Computed values

hexagonal W-Al compound WAl (space group P-6m2, #187) / PET-OMat-S (machine-learned potential) / energy of formation: 0.01 eV/atom
monoclinic Ir-Co-Al compound IrCoAl2 (space group P2_1, #4) / GGA-PBE / energy of formation: -0.62 eV/atom
monoclinic copper indium telluride (CuInTe2) (space group C2/m, #12) / optB88-vdW (remark: doubtful: it includes the strain energy of another functional's geometry) / energy of formation: -0.13 eV/atom; vs measured: CuInTe2 (I-42d): formation enthalpy = -0.2775 eV/atom
InGaS2 (space group R3m) / PBE+D2 (remark: doubtful: it includes the strain energy of another functional's geometry) / energy of formation: -0.52 eV/atom
hexagonal yttrium indium gallium sulfide (Y2InGaS6) (space group P-6m2, #187) / GGA-PBEsol / energy of formation: -1.27 eV/atom
NbW3SSe7 (space group P3m1) / DFT-LDA (remark: doubtful: it includes the strain energy of another functional's geometry) / energy of formation: -0.72 eV/atom
D03 Fe3Si / GGA-PBEsol (remark: doubtful: it includes the strain energy of another functional's geometry) / energy of formation: -0.37 eV/atom; vs measured: formation enthalpy = -93.8 kJ/mol (298 K)
rhombohedral tin arsenide (Sn4As3) (space group R-3m, #166) / r2SCAN meta-GGA (remark: doubtful: it includes the strain energy of another functional's geometry) / energy of formation: -0.06 eV/atom